Compound & Symmetry & Case & Functional & Remark & Result & measured \\
\hline
AlNbO$_{4}$ (aluminium niobate) & Pbcn, No. 60 & (010) surface, 16.9 Å film & HSE06@PBE & - & calculated minimum direct band gap 4.684 eV & - \\
MgHgZnTe$_{3}$ & P3m1, No. 156 & (11$\bar{2}$0) surface, 11.2 Å film & PET-OMat-S (machine-learned potential) & - & E$_{surf}$ 0.19 J m⁻² & - \\
MgGeAsP & I2$_{1}$2$_{1}$2$_{1}$, No. 24 & - & LAK & - & orientationally averaged effective hole mass (harmonic average) 0.276 m0 & - \\
willemite-II trisilicon tetranitride & - & neutral nitrogen vacancy defect, 28-atom cell & DFT-PBE & - & net spin magnetization integrated over the cell 1 μ_B; max. atomic spin moment m$_{s}$ 0.100 μ_B & - \\
ordered Ga$_{0.6}$Al$_{0.4}$Sb & R3m, No. 160 & - & DFT-PBEsol & - & ΔH$_{f}$ -0.11 eV per atom & - \\
ordered Mg$_{0.75}$Zn$_{0.25}$O & P2/m, No. 10 & copper substituting for zinc, 1 in 4 & DFT (r2SCAN) & - & lattice parameter a 5.155 angstrom; cell parameter along the b axis 2.992 angstrom; cell length c 9.911 angstrom; average of the 6 shortest interatomic distances from the doping site 2.126 angstrom; per-atom volume change ΔV/V$_{0}$ -0.111 % & - \\
CoNiSi & F-43m & (110) surface, 5.7 Å film & DFT-PBEsol & doubtful: it includes the strain energy of another functional's geometry & E$_{surf}$ 2.18 J m⁻² & - \\
CsCl-type GdCd & Pm$\bar{3}$m, No. 221 & (110) surface, 5.3 Å film & DFT (r2SCAN) & doubtful: it includes the strain energy of another functional's geometry & E$_{surf}$ 0.95 J m⁻² & - \\
Cd$_{5}$ZnS$_{5}$Se & P2, No. 3 & antimony substituting for sulfur (site 2 of 3), 1 in 10 & SevenNet-l3i5 (machine-learned potential) & - & substitution energy 1.97 eV & - \\
CdSb (cadmium monoantimonide) & Pbca, No. 61 & (001) surface, 17.1 Å film & DFT-PBEsol & - & electron affinity χ 4.04 eV & - \\
NbReSi & P31m & neutral Re-on-Si antisite (6-fold site), 27-atom cell & DFT-PBE & - & N(E) within ~0.4 eV of E$_{F}$ 0.578 states/eV per atom & - \\
Fe$_{4}$Co$_{2}$NiPd & Pmma, No. 51 & - & PET-OMat-S (machine-learned potential) & doubtful: it relaxed to a cell whose proportions differ from the given one's by over 8% & Hill shear modulus 51.46 GPa; aggregate Young's modulus Y (VRH) 140.4 GPa; highest Gamma-point phonon wavenumber of the calculated cell 275.7 cm⁻¹; ΔH$_{mix}$ relative to Fe$_{2}$CoNi (Pmma) and Fe$_{2}$CoPd (Pmma) 32.03 meV per atom; Poisson's ratio from the Hill-averaged bulk and shear moduli 0.364; polycrystalline longitudinal elastic wave velocity v$_{l}$ 5.263 km/s & - \\
NbC & I4/mmm & B substituting for C, under +1.6% of biaxial strain in the (001) plane, 1 in 16 & LAK & - & N(E) within ~0.4 eV of E$_{F}$ 0.355 states/eV per atom & - \\
Ta$_{2}$O$_{5}$ (tantalum(V) oxide) & Cmmm, No. 65 & tungsten substituting for tantalum, 1 in 8 & rVV10 & doubtful: it includes the strain energy of another functional's geometry & substitution energy 3.22 eV & - \\
β-Ga2O3 & C2/m & - & r²SCAN+D3(BJ) & - & calculated largest E$_{g}$ near the Fermi energy 3.092 eV; calculated gap between the highest occupied and lowest unoccupied levels 3.092 eV & band gap 4.8 eV (β, 298 K) \\
Ge$_{7}$Si$_{5}$ & P3m1, No. 156 & antimony substituting for silicon (site 4 of 5), 1 in 15 & DFT (LDA) & doubtful: it includes the strain energy of another functional's geometry & substitution energy 0.83 eV & - \\
B$_{2}$Te$_{5}$ & I4/m, No. 87 & - & PBE+D3(BJ) & - & calculated minimum direct band gap 1.192 eV & - \\
Cd$_{3}$SSe$_{2}$ & I$\bar{4}$m2, No. 119 & neutral cadmium self-interstitial, 30-atom cell & DFT (r2SCAN) & - & largest displacement magnitude among host-lattice atoms 0.257 angstrom & - \\
MgSiO$_{3}$ (magnesium metasilicate) & C2/m, No. 12 & (100) surface, 5.2 Å film & DFT-PBEsol & - & calculated VBM–CBM gap 2.93 eV & bulk MgSiO3 (enstatite, Pbca): band gap 8.8 eV (300 K, normal-incidence specular reflectance) \\
MgZrSb$_{2}$ & R$\bar{3}$m, No. 166 & (11$\bar{2}$0) surface, 8.1 Å film & DFT-PBE & - & E$_{surf}$ 0.73 J m⁻² & - \\
TiSiO$_{4}$ (titanium orthosilicate) & Cmmm, No. 65 & (100) surface, 9.4 Å film & DFT-PBEsol & - & E$_{surf}$ 0.93 J m⁻² & - \\
In$_{5}$GaN$_{3}$As$_{3}$ & P31m, No. 157 & - & DFT (LDA) & - & N(E) within ~0.4 eV of E$_{F}$ 0.219 states/eV per atom; Hill shear modulus 26.36 GPa; aggregate Young's modulus Y (VRH) 71.50 GPa; elastic stiffness c11 110.9 GPa; elastic stiffness c12 64.46 GPa; elastic stiffness c13 59.34 GPa & - \\
KCaCO$_{3}$F & - & (11$\bar{2}$0) surface slab, about 8 Å thick, with S for the outermost O & hybrid DFT (HSE06) & - & calculated VBM–CBM gap 4.43 eV & - \\
HfSiC$_{2}$ & Cm, No. 8 & - & WC & doubtful: it includes the strain energy of another functional's geometry & ΔH$_{f}$ -0.10 eV per atom & - \\